Relaxed structures from a DFT study of these cases:
- (2,4-dimethylpentadienyl)(ethylcyclopentadienyl)ruthenium adsorbed on a full inhibitor layer of ethanol (bound by EtOH → C2H5O* + ½ H2; 5.7 per nm²) on bare Ru(0001)
- the reaction Ru(EtCp)(dmpd) → C14H19Ru* + H* (by C-H scission; Ru(EtCp)(dmpd) = (2,4-dimethylpentadienyl)(ethylcyclopentadienyl)ruthenium) at a full inhibitor layer of ethanol (bound by EtOH → C2H5O* + ½ H2; 5.7 per nm²) on bare Ru(0001)
- the reaction [C2H5O]* + Ru(EtCp)(dmpd) → dmpd* + [C2H5O]Ru(EtCp) (Ru(EtCp)(dmpd) = (2,4-dimethylpentadienyl)(ethylcyclopentadienyl)ruthenium) at a full inhibitor layer of ethanol (bound by EtOH → C2H5O* + ½ H2; 5.7 per nm²) on bare Ru(0001)
- (2,4-dimethylpentadienyl)(ethylcyclopentadienyl)ruthenium adsorbed on a full inhibitor layer of ethanol (bound by EtOH → C2H5O* + ½ H2; 5.7 per nm²), less one molecule per cell, on bare Ru(0001)
- the reaction Ru(EtCp)(dmpd) → C14H19Ru* + H* (by C-H scission; Ru(EtCp)(dmpd) = (2,4-dimethylpentadienyl)(ethylcyclopentadienyl)ruthenium) at a full inhibitor layer of ethanol (bound by EtOH → C2H5O* + ½ H2; 5.7 per nm²), less one molecule per cell, on bare Ru(0001)
- the reaction [C2H5O]* + Ru(EtCp)(dmpd) → dmpd* + [C2H5O]Ru(EtCp) (Ru(EtCp)(dmpd) = (2,4-dimethylpentadienyl)(ethylcyclopentadienyl)ruthenium) at a full inhibitor layer of ethanol (bound by EtOH → C2H5O* + ½ H2; 5.7 per nm²), less one molecule per cell, on bare Ru(0001)

They can include metastable forms and reference structures, such as a clean host or a free molecule. Learned potentials proposed many of the starting structures, and made any amorphous part.

A slab (C30H60O8Ru101), relaxed in r2SCAN+rVV10 with the first 50 atoms held:
199
Lattice="13.485 0 0 -6.7425 11.6784 0 0 0 30" pbc="T T F"
Ru 0 1.557 6
Ru 2.697 1.557 6
Ru 5.394 1.557 6
Ru 8.091 1.557 6
Ru 10.788 1.557 6
Ru -1.349 3.893 6
Ru 1.348 3.893 6
Ru 4.045 3.893 6
Ru 6.742 3.893 6
Ru 9.439 3.893 6
Ru -2.697 6.229 6
Ru 0 6.229 6
Ru 2.697 6.229 6
Ru 5.394 6.229 6
Ru 8.091 6.229 6
Ru -4.046 8.564 6
Ru -1.349 8.564 6
Ru 1.348 8.564 6
Ru 4.045 8.564 6
Ru 6.742 8.564 6
Ru -5.394 10.9 6
Ru -2.697 10.9 6
Ru 0 10.9 6
Ru 2.697 10.9 6
Ru 5.394 10.9 6
Ru 1.348 0.779 8.126
Ru 4.045 0.779 8.126
Ru 6.742 0.779 8.126
Ru 9.439 0.779 8.126
Ru 12.136 0.779 8.126
Ru 0 3.114 8.126
Ru 2.697 3.114 8.126
Ru 5.394 3.114 8.126
Ru 8.091 3.114 8.126
Ru 10.788 3.114 8.126
Ru -1.349 5.45 8.126
Ru 1.348 5.45 8.126
Ru 4.045 5.45 8.126
Ru 6.742 5.45 8.126
Ru 9.439 5.45 8.126
Ru -2.697 7.786 8.126
Ru 0 7.786 8.126
Ru 2.697 7.786 8.126
Ru 5.394 7.786 8.126
Ru 8.091 7.786 8.126
Ru -4.046 10.121 8.126
Ru -1.349 10.121 8.126
Ru 1.348 10.121 8.126
Ru 4.045 10.121 8.126
Ru 6.742 10.121 8.126
Ru 2.674 1.547 10.241
Ru 10.778 1.543 10.249
Ru 8.078 1.58 10.249
Ru -1.347 3.897 10.249
Ru 1.344 3.896 10.248
Ru 4.047 3.908 10.233
Ru -0.005 6.23 10.245
Ru -4.043 8.561 10.244
Ru -1.342 8.556 10.246
Ru 6.759 8.572 10.234
Ru -0.009 10.898 10.234
Ru 2.71 10.887 10.244
Ru 0.012 1.553 10.262
Ru 5.402 1.56 10.251
Ru 6.742 3.897 10.283
Ru 9.42 3.892 10.282
Ru -2.705 6.225 10.28
Ru 2.7 6.227 10.255
Ru 5.392 6.208 10.25
Ru 8.094 6.227 10.254
Ru 1.346 8.557 10.258
Ru 4.03 8.581 10.251
Ru -5.395 10.901 10.282
Ru -2.699 10.91 10.255
Ru 5.385 10.883 10.258
Ru 5.374 7.78 12.239
Ru 6.769 0.726 12.295
Ru 9.393 0.743 12.282
Ru 4.054 0.814 12.287
Ru 12.125 0.793 12.286
Ru -0.008 3.092 12.315
Ru 2.752 3.1 12.266
Ru 5.328 3.101 12.335
Ru 10.794 3.088 12.29
Ru 1.323 5.445 12.316
Ru 9.483 5.446 12.325
Ru -1.296 5.467 12.322
Ru 4.012 5.466 12.287
Ru 8.054 7.745 12.31
Ru -2.674 7.805 12.312
Ru 0.015 7.796 12.292
Ru 2.683 7.757 12.29
Ru -4.03 10.086 12.304
Ru -1.398 10.086 12.299
Ru 1.295 10.143 12.288
Ru 6.741 10.112 12.284
Ru 1.371 0.747 12.369
Ru 8.171 3.1 12.402
Ru 6.76 5.54 12.368
Ru 4.019 10.089 12.375
H 6.7 3.883 13.271
O 12.166 2.242 13.836
O 3.96 2.5 13.909
O 0.009 4.921 13.932
O -2.542 9.306 13.905
O 1.238 11.605 13.898
O 7.311 6.902 14.086
H 5.356 7.758 14.2
O 1.312 0.74 14.35
O 3.921 9.91 14.363
H 9.893 2.665 14.532
C 8.836 2.939 14.467
H 3.25 7.942 14.474
H 7.12 9.573 14.464
H 3.082 4.912 14.711
H 2.021 9.185 14.724
H 10.6 4.88 14.826
C 6.311 7.6 14.792
H -4.521 10.627 14.831
H 8.262 2.115 14.875
H -0.084 7.39 14.872
C 3.083 8.966 14.929
H 5.603 0.192 15.004
H 3.229 0.378 15.022
C 2.197 0.006 15.145
H 4.806 4.785 15.144
H 9.423 6.236 15.138
H 12.383 0.003 15.181
C 3.705 2.926 15.245
C 8.619 4.198 15.215
H 1.547 6.794 15.217
H -0.978 9.353 15.233
C -1.199 2.132 15.254
C 9.646 5.188 15.258
C 0.017 5.289 15.303
C 6.767 8.944 15.303
C -2.074 9.381 15.252
C 0.953 11.508 15.294
C 3.8 4.428 15.388
H 10.764 0.616 15.483
H 6.504 1.621 15.464
H -0.147 2.285 15.511
H 2.699 2.58 15.504
C 0.499 6.704 15.504
C 6.414 0.551 15.642
H 5.965 6.959 15.615
H 0.869 10.449 15.563
C 11.821 0.774 15.709
H 11.681 2.933 15.688
H -0.999 5.168 15.699
H -2.324 7.293 15.729
H -2.376 10.35 15.655
H 8.548 0.24 15.848
H 0.673 4.585 15.837
H 5.947 9.479 15.78
H 4.424 2.424 15.906
H 6.765 3.468 15.985
C 7.439 4.319 16.013
H 7.603 8.843 15.996
H -3.709 8.318 16.134
C -2.621 8.272 16.105
H 3.557 4.73 16.411
H 8.375 6.976 16.417
C 3.299 8.863 16.434
H 0.379 7.016 16.547
C 1.795 0.08 16.609
H 6.147 0.385 16.691
H 4.284 8.461 16.674
H 11.983 0.65 16.784
H -5.947 11.346 16.753
H 2.544 8.22 16.891
H 3.222 9.86 16.875
H 1.791 1.113 16.964
C 7.193 5.268 17.047
H -2.249 8.378 17.128
H -4.247 11.186 17.225
Ru 9.182 4.534 17.332
C 8.077 6.367 17.253
H -1.44 3.729 17.539
H 10.219 1.743 17.605
H 5.211 5.641 17.777
H 5.742 3.966 17.995
C 6.071 5.007 18.015
C 10.168 2.677 18.143
C 11.119 3.731 18.095
H 7.921 6.923 18.175
H -1.406 6.302 18.374
C 10.682 4.812 18.922
C 9.106 3.097 18.995
H 6.38 5.255 19.032
H -3.522 7.519 18.992
H 8.223 2.525 19.238
C -1.987 6.021 19.258
C 9.42 4.405 19.481
C -2.797 7.214 19.746
H -1.255 5.744 20.028
H -2.145 8.063 19.963
H 8.815 4.986 20.161
H -3.341 6.976 20.662

A slab (C30H60O8Ru101), relaxed in r2SCAN+rVV10 with the first 50 atoms held:
199
Lattice="13.485 0 0 -6.7425 11.6784 0 0 0 30" pbc="T T F"
Ru 0 1.557 6
Ru 2.697 1.557 6
Ru 5.394 1.557 6
Ru 8.091 1.557 6
Ru 10.788 1.557 6
Ru -1.349 3.893 6
Ru 1.348 3.893 6
Ru 4.045 3.893 6
Ru 6.742 3.893 6
Ru 9.439 3.893 6
Ru -2.697 6.229 6
Ru 0 6.229 6
Ru 2.697 6.229 6
Ru 5.394 6.229 6
Ru 8.091 6.229 6
Ru -4.046 8.564 6
Ru -1.349 8.564 6
Ru 1.348 8.564 6
Ru 4.045 8.564 6
Ru 6.742 8.564 6
Ru -5.394 10.9 6
Ru -2.697 10.9 6
Ru 0 10.9 6
Ru 2.697 10.9 6
Ru 5.394 10.9 6
Ru 1.348 0.779 8.126
Ru 4.045 0.779 8.126
Ru 6.742 0.779 8.126
Ru 9.439 0.779 8.126
Ru 12.136 0.779 8.126
Ru 0 3.114 8.126
Ru 2.697 3.114 8.126
Ru 5.394 3.114 8.126
Ru 8.091 3.114 8.126
Ru 10.788 3.114 8.126
Ru -1.349 5.45 8.126
Ru 1.348 5.45 8.126
Ru 4.045 5.45 8.126
Ru 6.742 5.45 8.126
Ru 9.439 5.45 8.126
Ru -2.697 7.786 8.126
Ru 0 7.786 8.126
Ru 2.697 7.786 8.126
Ru 5.394 7.786 8.126
Ru 8.091 7.786 8.126
Ru -4.046 10.121 8.126
Ru -1.349 10.121 8.126
Ru 1.348 10.121 8.126
Ru 4.045 10.121 8.126
Ru 6.742 10.121 8.126
Ru 0.015 1.56 10.233
Ru 2.686 1.557 10.24
Ru 5.397 1.556 10.242
Ru 10.772 1.555 10.249
Ru -0.001 6.226 10.219
Ru 8.105 6.225 10.241
Ru -4.049 8.556 10.24
Ru -1.328 8.558 10.244
Ru 6.742 8.577 10.243
Ru -2.688 10.909 10.243
Ru -0.005 10.899 10.233
Ru 2.715 10.89 10.245
Ru 8.081 1.586 10.257
Ru -1.351 3.902 10.252
Ru 1.354 3.902 10.278
Ru 4.051 3.905 10.251
Ru 6.741 3.884 10.291
Ru 9.418 3.895 10.282
Ru -2.709 6.216 10.266
Ru 2.697 6.223 10.254
Ru 5.384 6.221 10.251
Ru 1.341 8.556 10.265
Ru 4.042 8.578 10.261
Ru -5.39 10.898 10.26
Ru 5.385 10.882 10.27
Ru 1.33 0.725 12.322
Ru 6.759 0.732 12.303
Ru 9.397 0.744 12.286
Ru 4.04 0.824 12.296
Ru 12.115 0.831 12.261
Ru -0.021 3.074 12.296
Ru 2.721 3.081 12.304
Ru 5.36 3.087 12.348
Ru 10.808 3.124 12.306
Ru 9.482 5.446 12.315
Ru -1.336 5.471 12.307
Ru 1.348 5.453 12.329
Ru 3.982 5.468 12.312
Ru 6.754 5.502 12.34
Ru 0.016 7.749 12.315
Ru -2.709 7.814 12.294
Ru 2.714 7.776 12.294
Ru 5.43 7.77 12.28
Ru 8.068 7.765 12.307
Ru -4.008 10.094 12.271
Ru -1.379 10.09 12.295
Ru 1.318 10.159 12.27
Ru 6.794 10.184 12.337
Ru 8.138 3.14 12.394
Ru 4.036 10.08 12.378
H 5.409 4.669 13.319
O 6.73 7.093 13.839
O -1.282 2.314 13.855
O 3.968 2.26 13.892
O -0.032 6.094 13.86
O -2.553 9.296 13.875
O 1.263 11.572 13.869
O -6.048 11.405 14.069
O 3.923 9.938 14.364
C 8.554 2.861 14.526
H 2.543 8.387 14.477
H 9.594 2.525 14.59
H 7.908 2.008 14.71
H 4.236 7.933 14.729
H -4.102 11.396 14.784
C 3.514 8.74 14.935
H -4.952 9.864 14.895
C -5.079 10.945 15.013
H 11.978 0.018 15.108
H 2.374 3.993 15.073
C -0.028 5.703 15.236
C 6.557 6.93 15.242
H -2.66 7.059 15.198
C -2.206 9.14 15.246
H 0.969 10.03 15.185
C 1.116 11.116 15.219
H 5.819 0.088 15.268
C -1.103 2.116 15.257
C 3.674 2.313 15.283
H 0.183 4.628 15.271
H -1.115 9.035 15.311
H -0.026 2.028 15.44
H 5.599 6.413 15.39
H 6.048 9.02 15.437
H 2.874 1.594 15.484
C 8.339 3.918 15.542
H 4.026 4.431 15.531
H 10.577 0.989 15.57
H 10.391 4.465 15.572
H -1.033 5.863 15.64
H 1.994 6.329 15.573
H 7.345 6.265 15.576
C 11.654 0.873 15.7
C 3.23 3.698 15.688
H 2.066 11.305 15.725
H 4.564 1.993 15.837
H -1.472 3.013 15.769
C -2.89 7.928 15.82
H -3.974 8.05 15.813
H -2.489 10.056 15.779
C 6.693 0.093 15.926
H 6.353 3.211 15.888
C 9.427 4.723 16.008
C 1.003 6.487 16.004
H 0.779 7.555 15.967
C 6.598 8.245 15.978
H 7.623 8.583 16.112
H 6.918 1.12 16.217
C 7.087 3.934 16.234
H 9.31 5.785 16.155
C 3.339 8.871 16.448
C -5.483 11.271 16.436
H 1.194 0.671 16.596
H 2.936 3.712 16.741
H 2.405 9.358 16.723
H 7.036 10.831 16.679
H 11.854 0.655 16.752
H -2.564 7.733 16.846
H 4.162 9.469 16.843
H -0.295 11.21 16.833
H 3.365 7.889 16.925
H 6.159 8.126 16.971
H 1.022 6.172 17.051
H -4.736 10.871 17.129
C 6.791 4.608 17.458
H 8.164 6.337 17.482
H 9.367 0.699 17.585
Ru 8.673 3.638 17.736
H 11.379 2.478 17.803
H 5.191 3.228 17.936
H 4.737 4.939 17.996
C 7.717 5.528 18.045
C 5.542 4.226 18.206
C 9.399 1.548 18.25
C 10.459 2.486 18.364
H -1.641 4.673 19.116
H 7.488 5.809 19.07
C 8.378 1.942 19.16
H 7.432 1.442 19.31
H 5.724 4.251 19.282
H -3.517 6.29 19.342
C 10.129 3.468 19.35
C 8.821 3.116 19.838
C -2.417 4.511 19.871
C -3.066 5.841 20.227
H 8.268 3.651 20.597
H -2.331 6.534 20.64
H -1.903 4.11 20.755
H 9.631 5.714 20.973

A slab (C16H40O8Ru100), relaxed in r2SCAN+rVV10 with the first 50 atoms held:
164
Lattice="13.485 0 0 -6.7425 11.6784 0 0 0 25" pbc="T T F"
Ru 0 1.557 6
Ru 2.697 1.557 6
Ru 5.394 1.557 6
Ru 8.091 1.557 6
Ru 10.788 1.557 6
Ru -1.349 3.893 6
Ru 1.348 3.893 6
Ru 4.045 3.893 6
Ru 6.742 3.893 6
Ru 9.439 3.893 6
Ru -2.697 6.229 6
Ru 0 6.229 6
Ru 2.697 6.229 6
Ru 5.394 6.229 6
Ru 8.091 6.229 6
Ru -4.046 8.564 6
Ru -1.349 8.564 6
Ru 1.348 8.564 6
Ru 4.045 8.564 6
Ru 6.742 8.564 6
Ru -5.394 10.9 6
Ru -2.697 10.9 6
Ru 0 10.9 6
Ru 2.697 10.9 6
Ru 5.394 10.9 6
Ru 1.348 0.779 8.126
Ru 4.045 0.779 8.126
Ru 6.742 0.779 8.126
Ru 9.439 0.779 8.126
Ru 12.136 0.779 8.126
Ru 0 3.114 8.126
Ru 2.697 3.114 8.126
Ru 5.394 3.114 8.126
Ru 8.091 3.114 8.126
Ru 10.788 3.114 8.126
Ru -1.349 5.45 8.126
Ru 1.348 5.45 8.126
Ru 4.045 5.45 8.126
Ru 6.742 5.45 8.126
Ru 9.439 5.45 8.126
Ru -2.697 7.786 8.126
Ru 0 7.786 8.126
Ru 2.697 7.786 8.126
Ru 5.394 7.786 8.126
Ru 8.091 7.786 8.126
Ru -4.046 10.121 8.126
Ru -1.349 10.121 8.126
Ru 1.348 10.121 8.126
Ru 4.045 10.121 8.126
Ru 6.742 10.121 8.126
Ru 0.018 1.562 10.237
Ru 2.686 1.556 10.243
Ru 5.39 1.554 10.243
Ru 8.091 1.573 10.246
Ru -1.353 3.904 10.249
Ru 4.055 3.903 10.241
Ru 0.002 6.229 10.22
Ru 5.386 6.221 10.244
Ru 8.101 6.226 10.247
Ru -4.055 8.555 10.249
Ru -1.327 8.56 10.245
Ru -2.689 10.909 10.25
Ru -0.004 10.898 10.24
Ru 10.778 1.56 10.252
Ru 1.356 3.903 10.278
Ru 6.743 3.88 10.273
Ru 9.429 3.894 10.264
Ru -2.704 6.214 10.259
Ru 2.702 6.226 10.26
Ru 1.345 8.564 10.278
Ru 4.048 8.578 10.273
Ru 6.743 8.572 10.251
Ru -5.388 10.897 10.264
Ru 2.716 10.892 10.253
Ru 5.384 10.881 10.273
Ru 1.328 0.723 12.328
Ru 4.038 0.83 12.306
Ru 6.772 0.754 12.289
Ru 9.378 0.786 12.304
Ru 12.114 0.823 12.264
Ru -0.028 3.088 12.296
Ru 2.736 3.097 12.306
Ru 5.382 3.104 12.31
Ru 10.801 3.119 12.331
Ru 8.103 3.151 12.306
Ru 9.476 5.424 12.301
Ru -1.339 5.472 12.314
Ru 1.359 5.455 12.331
Ru 3.997 5.463 12.295
Ru 6.752 5.475 12.307
Ru 5.418 7.737 12.306
Ru 8.069 7.748 12.319
Ru -2.708 7.813 12.29
Ru 0.023 7.754 12.326
Ru 2.726 7.769 12.294
Ru -4.004 10.094 12.288
Ru -1.375 10.086 12.306
Ru 1.324 10.146 12.302
Ru 6.786 10.187 12.334
Ru 4.045 10.1 12.393
O -1.325 2.382 13.841
O 8.034 0.049 13.855
O 3.984 2.288 13.882
O 0.002 6.138 13.852
O 6.724 6.93 13.866
O -2.593 9.281 13.873
O -6.183 11.437 14.043
O 4.085 10.152 14.38
H 3.647 8.213 14.931
H 2.262 9.302 14.857
H -5.195 9.872 14.956
H -4.353 11.419 15.016
H 6.371 1.762 15.08
C 3.329 9.255 15.143
C -5.343 10.949 15.092
H 8.023 2.357 15.242
C 0.099 5.854 15.25
C 6.501 6.647 15.247
H -2.775 6.978 15.198
C 7.842 0.207 15.257
C 3.678 2.292 15.273
C -1.296 2.418 15.264
H 0.356 4.794 15.348
H 5.534 6.136 15.316
H -1.215 8.925 15.343
C -2.299 9.071 15.25
H 11.261 0.488 15.443
H 2.613 2.053 15.385
H 3.429 4.421 15.358
H 2.114 6.567 15.433
H 10.146 1.865 15.53
H 5.901 8.677 15.529
C 7.324 1.588 15.585
H -0.292 2.109 15.573
H -1.459 3.456 15.576
H 7.282 5.952 15.58
H 0.389 11.114 15.582
H 8.803 0.023 15.739
H 5.064 3.861 15.747
H -0.889 6.015 15.694
H -4.122 8.005 15.664
H 4.259 1.496 15.757
C 11.133 1.503 15.827
H 0.881 7.78 15.807
C -3.047 7.867 15.775
H -2.569 9.983 15.799
C 4.001 3.641 15.87
C 1.141 6.724 15.906
C 6.49 7.921 16.053
H 7.495 8.315 16.199
C -5.968 11.228 16.442
H 6.489 10.863 16.46
C 3.467 9.531 16.634
H 0.764 0.619 16.661
H 7.185 1.697 16.665
H -2.818 7.698 16.831
H 11.184 1.485 16.92
H 3.755 3.661 16.935
H 4.513 9.537 16.935
H 3.04 10.498 16.905
H 1.222 6.479 16.968
H 6.05 7.746 17.037
H 2.948 8.757 17.206
H -5.402 10.725 17.232

A slab (C16H40O8Ru100), relaxed in r2SCAN+rVV10 with the first 50 atoms held:
164
Lattice="13.485 0 0 -6.7425 11.6784 0 0 0 25" pbc="T T F"
Ru 0 1.557 6
Ru 2.697 1.557 6
Ru 5.394 1.557 6
Ru 8.091 1.557 6
Ru 10.788 1.557 6
Ru -1.349 3.893 6
Ru 1.348 3.893 6
Ru 4.045 3.893 6
Ru 6.742 3.893 6
Ru 9.439 3.893 6
Ru -2.697 6.229 6
Ru 0 6.229 6
Ru 2.697 6.229 6
Ru 5.394 6.229 6
Ru 8.091 6.229 6
Ru -4.046 8.564 6
Ru -1.349 8.564 6
Ru 1.348 8.564 6
Ru 4.045 8.564 6
Ru 6.742 8.564 6
Ru -5.394 10.9 6
Ru -2.697 10.9 6
Ru 0 10.9 6
Ru 2.697 10.9 6
Ru 5.394 10.9 6
Ru 1.348 0.779 8.126
Ru 4.045 0.779 8.126
Ru 6.742 0.779 8.126
Ru 9.439 0.779 8.126
Ru 12.136 0.779 8.126
Ru 0 3.114 8.126
Ru 2.697 3.114 8.126
Ru 5.394 3.114 8.126
Ru 8.091 3.114 8.126
Ru 10.788 3.114 8.126
Ru -1.349 5.45 8.126
Ru 1.348 5.45 8.126
Ru 4.045 5.45 8.126
Ru 6.742 5.45 8.126
Ru 9.439 5.45 8.126
Ru -2.697 7.786 8.126
Ru 0 7.786 8.126
Ru 2.697 7.786 8.126
Ru 5.394 7.786 8.126
Ru 8.091 7.786 8.126
Ru -4.046 10.121 8.126
Ru -1.349 10.121 8.126
Ru 1.348 10.121 8.126
Ru 4.045 10.121 8.126
Ru 6.742 10.121 8.126
Ru 0.013 1.546 10.25
Ru 2.682 1.548 10.243
Ru -1.359 3.899 10.238
Ru 4.054 3.903 10.244
Ru 0.005 6.23 10.225
Ru -1.341 8.573 10.236
Ru 4.045 8.567 10.241
Ru 6.748 8.571 10.25
Ru -0.017 10.907 10.241
Ru 2.717 10.897 10.23
Ru 5.398 1.561 10.254
Ru 8.087 1.572 10.254
Ru 10.782 1.556 10.252
Ru 1.352 3.899 10.28
Ru 6.746 3.889 10.254
Ru 9.431 3.895 10.25
Ru -2.712 6.221 10.261
Ru 2.701 6.223 10.26
Ru 5.393 6.222 10.253
Ru 8.094 6.228 10.252
Ru -4.052 8.558 10.253
Ru 1.346 8.551 10.263
Ru -5.399 10.909 10.263
Ru -2.691 10.908 10.268
Ru 5.389 10.904 10.279
Ru 1.335 10.166 12.249
Ru 4.061 0.823 12.301
Ru 6.778 0.753 12.319
Ru 9.401 0.759 12.307
Ru 12.111 0.8 12.312
Ru -0.048 3.096 12.286
Ru 2.744 3.11 12.289
Ru 5.38 3.126 12.331
Ru 8.091 3.131 12.306
Ru 10.804 3.108 12.304
Ru 6.735 5.434 12.323
Ru 9.459 5.435 12.33
Ru -1.342 5.453 12.298
Ru 1.357 5.463 12.321
Ru 4.054 5.466 12.299
Ru -2.697 7.82 12.304
Ru -0.004 7.759 12.302
Ru 2.767 7.826 12.337
Ru 5.433 7.766 12.288
Ru 8.087 7.785 12.326
Ru -4.082 10.105 12.29
Ru -1.372 10.088 12.324
Ru 4.043 10.06 12.347
Ru 6.749 10.093 12.289
Ru 1.336 0.756 12.379
H 8.099 6.241 13.371
O -0.023 6.136 13.817
O -1.393 2.439 13.863
O 4.048 2.376 13.861
O -1.731 8.75 13.946
O 1.349 11.593 13.856
O 3.329 8.963 14.065
O 1.473 0.835 14.344
H 5.197 8.073 14.436
H -4.17 9.663 14.55
H 13.04 0.408 14.965
H 8.359 3.77 15.005
C 4.272 8.423 14.969
H -6.071 10.733 15.027
H -3.023 10.964 15
C 0.599 0.147 15.194
H 9.858 2.038 15.227
C 11.878 2.743 15.245
H 2.264 3.841 15.23
H 3.832 4.669 15.225
C -0.034 6.069 15.245
C -2.273 8.943 15.246
C 3.951 2.517 15.279
H -1.874 3.801 15.319
H 6.483 5.372 15.265
C -3.379 9.966 15.266
C 1.25 11.341 15.259
H 6.009 0.448 15.428
H 3.847 7.531 15.443
H 0.946 10.297 15.391
H 0.084 5.018 15.529
H 2.041 6.524 15.453
H 0.994 7.946 15.469
H 5.078 10.334 15.487
H 3.367 1.669 15.648
C 3.278 3.819 15.641
H -1.018 6.408 15.582
H -2.65 7.975 15.595
H 7.286 1.642 15.708
H 4.964 2.469 15.688
H 2.246 11.46 15.692
H 11.033 0.829 15.768
C 10.771 1.889 15.811
H -0.661 2.573 15.768
C 8.398 4.598 15.756
C 1.083 6.91 15.806
C 6.991 0.603 15.882
H -1.451 9.251 15.908
C 4.678 9.455 15.995
O 9.459 4.992 16.175
C 7.064 5.131 16.164
H -3.857 10.006 16.247
C 0.903 0.472 16.647
H 3.815 9.755 16.593
H 3.226 3.931 16.728
H 6.514 4.338 16.683
H 5.447 9.055 16.661
H 0.84 1.549 16.82
H 10.574 2.167 16.849
H 7.164 6.004 16.807
H 1.908 0.15 16.922
H 1.072 6.883 16.899
H 6.916 0.433 16.96
H -6.555 11.653 17.308

A slab (C21H46O7Ru100), relaxed in r2SCAN+rVV10 with the first 50 atoms held:
174
Lattice="13.485 0 0 -6.7425 11.6784 0 0 0 30" pbc="T T F"
Ru 0 1.557 6
Ru 2.697 1.557 6
Ru 5.394 1.557 6
Ru 8.091 1.557 6
Ru 10.788 1.557 6
Ru -1.349 3.893 6
Ru 1.348 3.893 6
Ru 4.045 3.893 6
Ru 6.742 3.893 6
Ru 9.439 3.893 6
Ru -2.697 6.229 6
Ru 0 6.229 6
Ru 2.697 6.229 6
Ru 5.394 6.229 6
Ru 8.091 6.229 6
Ru -4.046 8.564 6
Ru -1.349 8.564 6
Ru 1.348 8.564 6
Ru 4.045 8.564 6
Ru 6.742 8.564 6
Ru -5.394 10.9 6
Ru -2.697 10.9 6
Ru 0 10.9 6
Ru 2.697 10.9 6
Ru 5.394 10.9 6
Ru 1.348 0.779 8.126
Ru 4.045 0.779 8.126
Ru 6.742 0.779 8.126
Ru 9.439 0.779 8.126
Ru 12.136 0.779 8.126
Ru 0 3.114 8.126
Ru 2.697 3.114 8.126
Ru 5.394 3.114 8.126
Ru 8.091 3.114 8.126
Ru 10.788 3.114 8.126
Ru -1.349 5.45 8.126
Ru 1.348 5.45 8.126
Ru 4.045 5.45 8.126
Ru 6.742 5.45 8.126
Ru 9.439 5.45 8.126
Ru -2.697 7.786 8.126
Ru 0 7.786 8.126
Ru 2.697 7.786 8.126
Ru 5.394 7.786 8.126
Ru 8.091 7.786 8.126
Ru -4.046 10.121 8.126
Ru -1.349 10.121 8.126
Ru 1.348 10.121 8.126
Ru 4.045 10.121 8.126
Ru 6.742 10.121 8.126
Ru 0.017 1.552 10.24
Ru 2.682 1.554 10.244
Ru 10.778 1.552 10.249
Ru -1.355 3.903 10.24
Ru 4.051 3.899 10.239
Ru 0.003 6.228 10.225
Ru -4.059 8.56 10.241
Ru -1.328 8.564 10.248
Ru -0.002 10.899 10.244
Ru 2.71 10.89 10.24
Ru 5.397 1.555 10.251
Ru 8.083 1.575 10.258
Ru 1.353 3.9 10.275
Ru 6.741 3.89 10.26
Ru 9.434 3.9 10.269
Ru -2.71 6.214 10.273
Ru 2.697 6.22 10.263
Ru 5.393 6.225 10.259
Ru 8.1 6.22 10.259
Ru 1.347 8.565 10.268
Ru 4.049 8.572 10.252
Ru 6.734 8.565 10.262
Ru -5.389 10.906 10.263
Ru -2.693 10.908 10.25
Ru 5.386 10.893 10.272
Ru 4.046 0.829 12.297
Ru 6.777 0.753 12.311
Ru 9.385 0.768 12.297
Ru 12.117 0.827 12.279
Ru -0.028 3.083 12.29
Ru 2.739 3.107 12.294
Ru 5.374 3.116 12.332
Ru 8.076 3.122 12.302
Ru 10.811 3.091 12.302
Ru 6.711 5.436 12.284
Ru -1.32 5.47 12.297
Ru 1.341 5.456 12.326
Ru 4.05 5.471 12.298
Ru -2.702 7.819 12.281
Ru 0.018 7.755 12.316
Ru 2.728 7.782 12.298
Ru 5.384 7.753 12.288
Ru 8.064 7.752 12.316
Ru -3.998 10.103 12.283
Ru -1.384 10.085 12.303
Ru 1.329 10.141 12.298
Ru 6.755 10.109 12.299
Ru 1.342 0.741 12.355
Ru 9.439 5.433 12.38
Ru 4.056 10.099 12.36
O -1.313 2.346 13.85
O -0.049 6.213 13.833
O 3.998 2.375 13.871
O -2.653 9.339 13.861
O 1.341 11.665 13.851
H 8.492 8 14.243
H 7.3 10.208 14.228
O 1.313 0.486 14.349
O 4.039 10.034 14.36
H 3.158 8.156 14.459
H 8.432 4.509 14.599
C 9.309 5.184 14.564
H 7.141 6.82 14.582
H 4.924 8.184 14.646
H 6.127 11.482 14.692
C -6.304 11.2 14.811
H 10.178 4.609 14.893
C 4.001 8.769 14.902
C 8.022 7.313 15.012
H 2.927 4.531 15.053
H -1.55 11.421 15.102
C 8.017 0.018 15.275
H 6.527 1.564 15.349
C -1.221 2.34 15.274
C 3.743 2.555 15.267
C -0.169 6.202 15.258
C -2.456 9.487 15.265
H -3.302 11.457 15.339
H 8.178 2.164 15.384
H 4.669 4.499 15.386
H 11.173 0.485 15.477
H -0.23 1.954 15.533
H 2.788 2.066 15.482
C 9.045 6.326 15.465
H -1.176 6.558 15.501
H 0.838 8.084 15.512
H -1.533 8.955 15.53
H 10.19 1.947 15.596
H -1.295 3.377 15.616
C 3.713 4.023 15.624
H -0.087 5.161 15.588
H 1.891 6.668 15.616
C -2.381 10.947 15.632
H 0.593 10.898 15.593
C 7.525 1.366 15.746
H 2.274 11.464 15.653
H 4.533 2.039 15.823
H 7.686 7.993 15.797
H -3.287 8.989 15.773
C 11.152 1.507 15.862
C 0.905 7.055 15.88
C -6.039 10.837 16.264
C 3.82 8.806 16.41
H -5.037 10.426 16.396
H 6.714 10.105 16.611
H 3.511 4.148 16.691
C 9.623 6.564 16.669
H 2.859 9.258 16.666
H -2.231 11.068 16.709
H 7.493 1.408 16.838
H 3.856 7.798 16.83
H 0.616 0.057 16.881
H 9.943 3.842 16.917
H 4.611 9.405 16.865
H 11.229 1.477 16.952
H 0.813 7.058 16.968
H -4.146 7.5 17.153
C -2.905 5.791 17.448
C 10.638 4.452 17.477
H -1.472 7.376 17.746
H -2.122 3.94 18.1
C -2.01 6.622 18.328
H -1.286 6.008 18.864
H -2.608 7.169 19.064
